With HSE06 ΔSCF on r²SCAN+rVV10 geometries, we obtain for a Si atom (bonded to 3 C and Cl) of intact adsorbed SiMe3Cl on AlN (0001) face with adsorbed fluorine (F/top-layer Al atomic ratio = 0.75) (at a coverage of 1.00/nm²) (remark: not checked against measurements; the slab has an unscreened polarization field; at best metastable, as a reacted form is lower; a bond of the surface opens) a Si 2p3/2 BE shift referenced to Si attached to 3 C and one Cl in chlorotrimethylsilane vapor of 1.14 eV.
Calculations on a Si atom (bonded to H, and to O and 2 Ru of the surface) of intact adsorbed SiH2 on Ru(0001)-(2×2) with 0.25 ML of O in hcp sites (at a coverage of 0.99/nm²) with r²SCAN ΔSCF on r²SCAN+rVV10 geometries (remark: not checked against measurements; a bond of the surface opens) yield a shift in Si 2p3/2 core ionisation energy (binding energy plus adsorbate-free surface work function) relative to silicon attached to 2 H in SiH2 gas of -3.40 eV, an initial-state Si 2p3/2 binding energy shift (vs. Si bound to 2 H in gaseous SiH2, work function of the adsorbate-free surface added) of 0.46 eV and a final-state (FS) term of the Si 2p3/2 CLS (ref. Si bound to 2 H in SiH2 gas, adsorbate-free surface WF added) of -3.86 eV.
Calculations on a Si atom (bonded to 2 H and 2 I) of intact adsorbed SiH2I2 on bare TiO2 anatase (101) surface (at a coverage of 0.86/nm²) with r²SCAN ΔSCF on r²SCAN+rVV10 geometries (remark: not checked against measurements; at best metastable, as a reacted form is lower) yield an EB(Si 2p3/2) − EB(Si 2p3/2, Si bonded to 2 H and 2 I in SiH2I2 gas) of -0.50 eV, a Si 2p3/2 core-level shift excluding final-state screening (vs. Si coordinated to 2 H and 2 I in SiH2I2 gas) of 0.59 eV and a core-hole screening contribution to the Si 2p3/2 BE shift (referenced to Si with 2 H and 2 I bonded neighbors in SiH2I2 vapor) of -1.09 eV.
Calculations on a Si atom (bonded to 3 C and Cl) of intact adsorbed SiMe3Cl on adsorbate-free Ta(110) (at a coverage of 0.81/nm²) with RPBE ΔSCF on r²SCAN+rVV10 geometries (remark: not checked against measurements; at best metastable, as a reacted form is lower; a charge-transfer final state, so the main line may lie higher) yield a vacuum-referenced Si 2p3/2 binding-energy shift (work function of the adsorbate-free surface added) vs. Si bonded to 3 C and Cl in gas-phase trimethylsilyl chloride of -1.01 eV.
Calculations on a Si atom (in SiH3; bonded to 3 H, and to O of the surface) of the adsorbed product of the step O-H* + SiH3(NiPr2) → O-SiH3* + HNiPr2 on α-quartz SiO2(10-10) with 7.6 vicinal silanols per nm² (coverage 0.76 per nm²) with r²SCAN ΔSCF on r²SCAN+rVV10 geometries (remark: not checked against measurements; the product may have lower forms) yield a Si 2p3/2 core-level shift (CLS) referenced to Si coordinated by 3 H and N in gas-phase SiH3(NiPr2) of 1.00 eV, an initial-state effect on the Si 2p3/2 BE shift relative to the Si atom bonded to 3 H and N in SiH3(NiPr2) vapor of 1.36 eV and a ΔBE_final(Si 2p3/2) vs. gas-phase SiH3(NiPr2), Si with 3 H and N neighbours of -0.36 eV.
With r²SCAN ΔSCF on r²SCAN+rVV10 geometries, we obtain for a Si atom (in C3H9Si; bonded to 3 C, and to O of the surface) of the adsorbed product of the step O-H* + SiMe3(NMe2) → O-SiMe3* + HNMe2 on hydroxylated wurtzite ZnO(10-10), with 3.0 terminal OH, 3.0 bridging OH and 3.0 H2O per nm² (coverage 0.75 per nm²) (remark: not checked against measurements; the product may have lower forms) a Si 2p3/2 binding energy minus that of Si coordinated by one N and 3 C in gas-phase N-(trimethylsilyl)dimethylamine of -0.81 eV, an initial-state contribution to the Si 2p3/2 core-level shift relative to Si bonded to N and 3 C in gaseous SiMe3(NMe2) of 0.02 eV and a final-state effect on the Si 2p3/2 BE shift, referenced to Si bonded to N and 3 C in the gas-phase DMATMS molecule of -0.83 eV.
Calculations on a Si atom (in C3H9Si; bonded to 3 C, and to O of the surface) of reacted SiMe3Cl (split into C3H9Si (on O) and Cl (on Zr)) on hydroxylated monoclinic ZrO2(001), with 7.5 bridging OH per nm² (coverage 0.93 per nm²) with HSE06 ΔSCF on r²SCAN+rVV10 geometries (remark: not checked against measurements; other products may be lower) yield a Si 2p3/2 BE shift referenced to Si attached to 3 C and one Cl in chlorotrimethylsilane vapor of -1.14 eV.
With PBEsol ΔSCF on r²SCAN+rVV10 geometries, we obtain for a Si atom (in SiH2; bonded to 2 H, and to 3 Co of the surface) of the adsorbed product of the step SiH2Cl* → SiH2* + Cl* (earlier: SiH2Cl2 dissociates at its bond to Cl) on bare Co(0001) (coverage 1.19 per nm²) (remark: not checked against measurements; the product may have lower forms) a Si 2p3/2 CLS (reference: Si bonded to 2 H and 2 Cl in SiH2Cl2 gas, adsorbate-free surface WF added) of -4.28 eV.
With r²SCAN ΔSCF on r²SCAN+rVV10 geometries, we obtain for a Si atom (in SiH2; bonded to 2 H, and to 2 O of the surface) of the adsorbed product of the step O-H* + O-SiH3* → (O)2SiH2* + H2 (earlier: SiH3(NiPr2) binds at O-H and loses NiPr2 as HNiPr2) on hydroxylated α-Al2O3(0001) slab carrying 15.3 bridging OH groups per square nanometer of surface (at a coverage of 0.73/nm²) (remark: not checked against measurements; the product may have lower forms) a Si 2p3/2 core-level shift (CLS) referenced to Si coordinated by 3 H and N in gas-phase SiH3(NiPr2) of -0.91 eV, an initial-state effect on the Si 2p3/2 BE shift relative to the Si atom bonded to 3 H and N in SiH3(NiPr2) vapor of -0.16 eV and a ΔBE_final(Si 2p3/2) vs. gas-phase SiH3(NiPr2), Si with 3 H and N neighbours of -0.75 eV.
With PBEsol ΔSCF on r²SCAN+rVV10 geometries, we obtain for a Si atom (in SiH3; bonded to 3 H, and to Si of the surface) of the adsorbed product of the step Si-H* + SiH3(NiPr2) → Si-SiH3* + HNiPr2 on (100)-oriented Si0.5Ge0.5 in the 2×1 dimer reconstruction with one chemisorbed H at every dimer atom (at a coverage of 0.82/nm²) (remark: not checked against measurements; one random arrangement of the alloy; the product may have lower forms) a Si 2p3/2 core-level shift (CLS) referenced to Si coordinated by 3 H and N in gas-phase SiH3(NiPr2) of -1.64 eV.
Calculations on a Si atom (in F2Si; bonded to 2 F, and to O and Si of the surface) of reacted SiF2 (turned into F2HOSi (with OH from the slab, on Si)) on silicon (100) surface (2×1) whose dimers each carry one hydrogen atom and one OH group, with all the groups on the same side of the row (at a coverage of 0.85/nm²) with r²SCAN ΔSCF on r²SCAN+rVV10 geometries (remark: not checked against measurements; the surface is metastable, as it has a lower form; other products may be lower) yield a ΔEB(Si 2p3/2) relative to Si bound to 2 F in SiF2(g) of -3.45 eV, an initial-state contribution to the Si 2p3/2 core-level shift relative to Si bonded to 2 F in gas-phase SiF2 of -0.56 eV and a final-state component ΔE_final of the Si 2p3/2 shift from Si bonded to 2 F in SiF2 gas of -2.89 eV.
With RPBE ΔSCF on r²SCAN+rVV10 geometries, we obtain for a Si atom (in BrH2Si; bonded to 2 H and Br, and to 3 Cu of the surface) of reacted SiH2Br2 (split into BrH2Si (on Cu) and Br (on Cu)) on bare Cu(111) (coverage 1.14 per nm²) (remark: not checked against measurements; other products may be lower) a Si 2p3/2 CLS (reference: Si bonded to 2 H and 2 Br in SiH2Br2 gas, adsorbate-free surface WF added) of -3.49 eV.
With r²SCAN ΔSCF on r²SCAN+rVV10 geometries, we obtain for a Si atom (in C6H16NSi; bonded to 2 H and N, and to O and Cu of the surface) of reacted SiH3(NiPr2) (split into C6H16NSi (on Cu and O) and H (on Cu)) on Cu2O(111) (clean surface) (at a coverage of 0.81/nm²) (remark: not checked against measurements; another termination may be more stable; the surface is metastable, as it has a lower form; includes a rearrangement of the slab; other products may be lower) a Si 2p3/2 core-level shift (CLS) referenced to Si coordinated by 3 H and N in gas-phase SiH3(NiPr2) of 0.35 eV, an initial-state effect on the Si 2p3/2 BE shift relative to the Si atom bonded to 3 H and N in SiH3(NiPr2) vapor of 2.21 eV and a ΔBE_final(Si 2p3/2) vs. gas-phase SiH3(NiPr2), Si with 3 H and N neighbours of -1.86 eV.
Calculations on a Si atom (bonded to H and 3 C, and to Hf of the surface) of intact adsorbed SiHMe3 on pristine monoclinic HfO2(001) (at a coverage of 0.95/nm²) with PBEsol ΔSCF on r²SCAN+rVV10 geometries (remark: not checked against measurements; the surface is metastable, as it has a lower form; at best metastable, as a reacted form is lower) yield a core-level Si 2p3/2 binding-energy shift (relative to Si bonded to H and 3 C in gaseous SiHMe3) of 0.31 eV.
With PBEsol ΔSCF on r²SCAN+rVV10 geometries, we obtain for a Si atom (bonded to 4 Br, and to N of the surface) of intact adsorbed SiBr4 on TiN(100) (clean surface) (at a coverage of 0.86/nm²) (remark: not checked against measurements; partly dissociated, with a bond stretched by over 18%; at best metastable, as a reacted form is lower) a shift in Si 2p3/2 core ionisation energy (binding energy plus adsorbate-free surface work function) relative to silicon attached to 4 Br in SiBr4 gas of -5.64 eV.
Calculations on a Si atom (bonded to H and 3 Cl, and to Al of the surface) of intact adsorbed SiHCl3 on adsorbate-free Al(111) (at a coverage of 0.91/nm²) with RPBE ΔSCF on r²SCAN+rVV10 geometries (remark: not checked against measurements; partly dissociated, with a bond stretched by over 18%; at best metastable, as a reacted form is lower) yield a work-function-corrected Si 2p3/2 binding-energy shift (φ of the adsorbate-free surface added) relative to Si coordinated by H and 3 Cl in the free SiHCl3 molecule of -4.46 eV.